First-principles data

We ran MACE-MPA-0 (machine-learned potential) on LuGaSb [#74] (remark: doubtful: it relaxed to a cell whose proportions differ from the given one's by over 8%; without LO-TO splitting) and found that its highest zone-center phonon frequency is 265 cm-1. When In2BAsSb2 [#156] is calculated with PET-OMat-S (machine-learned potential), the shear modulus (Hill average) is 21.69 GPa, the Young's modulus (Hill average) is 56.59 GPa, the elastic constant C11 is 70.89 GPa, the elastic constant C12 is 31.32 GPa, the elastic constant C13 is 31.49 GPa and the elastic constant C33 is 112.4 GPa. When MnFeB2 [#11] is calculated with MACE-MPA-0 (machine-learned potential), the formation energy is -0.47 eV/atom. When Na3HF2 [#12] (uniaxial strain ε = -1.6% along [100]) is calculated with rev-vdW-DF2 (remark: doubtful), the hole mass (harmonic mean over directions) is 2.957 m_e.